Calculated properties

* ordered Mg₀.₇₅Cd₀.₂₅Te (space group P4̄3m, cubic), silicon replacing tellurium, alloy with ordered site occupancies: DFT-HSE06 (remark: spin-orbit coupling matters here, and is left out; the host's gap may be too narrow) (2+/0) level relative to the valence band maximum 0.88 eV, (2+/0) level's depth below the conduction band minimum 1.88 eV, (0/1-) level relative to the valence band maximum 1.38 eV, (0/1-) level's depth below the conduction band minimum 1.37 eV, (1-/2-) level relative to the valence band maximum 2.17 eV, (1-/2-) level's depth below the conduction band minimum 0.58 eV
* CuCl₂(001), reaction Cu(Me2amd)2* → Cu vacancy + Cu(Me2amd)2(g) (Me2amd = N,N'-dimethylacetamidinate) at a top Cu atom (originally bonded to 4 Cl), 1.67 nm^2 surface supercell: RPBE//r2SCAN+rVV10 (remark: not checked against measurements; a lower magnetic state may exist; a state is an ion pair, not a neutral adsorbed molecule; a state may be metastable; an electron also moves, which the equation doesn't show; its electronic state is in doubt) energy required for desorption of the etch product 0.66 eV
* gaseous GePhCl3, name: trichloro(phenyl)germane: binary-encounter-Bethe (BEB) theory on G0W0 levels//ωB97X-D3(BJ) (remark: not checked against measurements) total ionisation cross section σ_ion for 70 eV electrons 26.5 Å², total ionisation cross section σ_ion for 100 eV electrons 25.5 Å², total ionisation cross section σ_ion for 200 eV electrons 19.7 Å², total ionisation cross section σ_ion for 500 eV electrons 11.3 Å², total ionisation cross section σ_ion for 1000 eV electrons 6.82 Å²
* Zn₂SnO₄ (P₄₁₂₂) with 12.5% of the Zn sites occupied by W (3.1×10²¹ cm⁻³), periodic neutral impurity centers of point group 2, first coordination shell of 6 O, pristine r2SCAN lattice vectors, non-SOC calculation: TASK on r2SCAN geometries (remark: not checked against measurements) zone-folding-corrected Fermi velocity ratio v_F(doped)/v_F(undoped band) 0.93, fraction of spectral weight remaining in the unfolded band at the Fermi surface (FS) 95 %, projection of the band onto W atoms at the Fermi surface 2.3 %, pre-doping band weight on the replaced atom at E_F 1.6 %
* the aqueous cleavage of the Si-O bond of Si(CH3)2(OH)-OH (a cluster model of a low-k organosilicate) by water (helped by H3PO4), 3 further explicit waters, etchant at 1 mol/L, direct path with no adduct: ωB97M-V/SMD//B3LYP-D4 (remark: this method missed its lab check) ΔG‡ at 25 °C (maximum rise in G from the reactants or any prior minimum) 83.4 kJ mol⁻¹, per-bond log10 TST rate (rate in s⁻¹) for 1 M etchant at T = 25 °C -1.8, log10 of the bimolecular Eyring rate constant per bond (L mol⁻¹ s⁻¹, 25 °C, dilute limit) -1.8
* amorphous indium zinc oxide with an atomic In:Zn ratio of 1:3, 16 O atoms (those within 4 Å of the defect) at an O vacancy holding one H (charge -1; as H on metal; the missing O was bonded to 1 In and 3 Zn; nearest metals Zn at 1.3 Å, In at 2.0 Å, Zn at 2.1 Å, Zn at 2.3 Å and Zn at 3.1 Å): DFT-r2SCAN (remark: not checked against measurements; a learned potential made the glass; it may ionize in a larger cell; metals trap two of the electrons, and in HSE06 such forms are almost never as stable as charge +1; without the cell's charged background, about 0.2 eV higher per unit of positive charge) average initial-state O 1s core-level binding energy shift relative to the same atoms in the defect-free structure -0.05 eV
* TaN (space group P6̄2m, hexagonal), vacancy-assisted sodium migration, substituting for Ta, as a complex with a vacant Ta site: PBEsol on r2SCAN geometries (remark: not checked against measurements; may not be converged with the cell's size) binding energy of the solute–vacancy pair (positive values mean binding) -0.51 eV
* H₃O⁺ acid-hydrolysis intermediate of Si(OH)₂F-OSi(OH)₃ (SiO₂ cluster) on the path to aqueous Si-O bond cleavage, no further explicit waters, etchant at 1 mol/L, associative path; at this point: adduct: B3LYP-D4/C-PCM Si–O(leaving group) distance 1.880 Å